{"formula": "orthorhombic Hf2Zr5MoC4N4", "sg": "Fmm2, no. 42", "case": "close pair", "xc": "DFT-r2SCAN", "lattice parameter a [Å]": 9.157, "unit-cell edge length b [Å]": 13.02, "lattice parameter c [Å]": 13.04, "d_min(Mo–Mo) [Å]": 2.952}
{"formula": "tetragonal AuO", "sg": "I41/a, no. 88", "case": "(110) slab, 12.0 Å film", "xc": "DFT-r2SCAN", "E_surf [J m⁻²]": 0.80}
{"formula": "rhombohedral Ca2AsI", "sg": "R-3m, no. 166", "case": "I_i[0], 28-atom cell, from the pure elements", "xc": "DFT-PBEsol", "formation energy [eV]": 1.45}
{"formula": "tetragonal Li3NbO4", "sg": "I4/mmm, no. 139", "case": "(100) slab, 10.2 Å film", "xc": "DFT-HSE06", "conduction band minimum below the vacuum level [eV]": 4.20}
{"formula": "tetragonal NbW2Ge2Si4", "sg": "I4mm, no. 107", "case": "(110) slab, 9.2 Å film", "xc": "DFT-r2SCAN", "mean distance to the closest neighbouring atom [Å]": 2.567, "slab thickness between the outermost nuclei [Å]": 7.320, "separation of the closest pair of atoms [Å]": 2.448}
{"formula": "orthorhombic SrCaAg4Al4", "sg": "Imma, no. 74", "xc": "HISS", "volume per atom [Å3/atom]": 21.7}
{"formula": "tetragonal TaPd2Zn", "sg": "P4/mmm, no. 123", "xc": "DFT-PBEsol", "single-crystal elastic constant C13 [GPa]": 158.7, "single-crystal elastic constant C33 [GPa]": 249.6, "single-crystal elastic constant C44 [GPa]": 112.1, "νH": 0.318, "polycrystalline P-wave velocity [km s⁻¹]": 4.838, "transverse wave speed cT in a polycrystalline solid [km s⁻¹]": 2.501}
{"formula": "monoclinic InGa3As2Sb2", "sg": "Cm, no. 8", "xc": "DFT-HSE06", "calculated maximum bandgap in the neighbourhood of the Fermi energy [eV]": 0.531, "calculated occupied-unoccupied gap [eV]": 0.531}
{"formula": "orthorhombic MnPt3O6", "sg": "Cmmm, no. 65", "case": "v_O[0] (4-fold site), 30-atom cell, from the pure elements", "xc": "DFT-PBEsol", "remark": "not the ground state", "formation energy [eV]": 2.48}
{"formula": "La4SnSbSe2", "sg": "P2/m", "case": "neutral Sb-on-Se antisite (site 1 of 2), 32-atom cell, from the pure elements", "xc": "DFT-r2SCAN", "formation energy [eV]": 1.65}
{"formula": "GaB5P6", "sg": "P3m1", "xc": "DFT-r2SCAN", "lattice parameter a [Å]": 3.284, "lattice parameter c [Å]": 16.59}
{"formula": "trigonal Ca3Al3Si2SbO14", "sg": "P321, no. 150", "case": "F_O (next to 1 Al and 1 Si), 1 in 42", "xc": "DFT-PBEsol", "calculated maximum bandgap in the neighbourhood of the Fermi energy [eV]": 2.864, "calculated occupied-unoccupied gap [eV]": 0.199}